Calculated properties

Formula & Case & Theory & Remark & Result \\
\hline
SiHCl$_{3}$* → SiHCl$_{2}$* + Cl* on the Ni-terminated δ-Ni$_{2}$Si(100) surface (b < a < c setting) with 13.4 Si/nm² preadsorbed & 1.05 nm² of surface per periodic cell & r²SCAN+rVV10//rev-vdW-DF2 & not checked against measurements; the surface itself rearranges & reaction energy at infinite separation of the adsorbed species -1.86 eV \\
amorphous oxide with a metal composition of In:Ga:Zn = 1:4:1 & Ga atom (bonded to 5 O at 1.91 to 2.04 Å), defect-free, melt-quenched sample 3 & HSE06 on r²SCAN geometries & such values missed their lab check; a learned potential made the glass & C_Q(⁷¹Ga) 15.9 MHz \\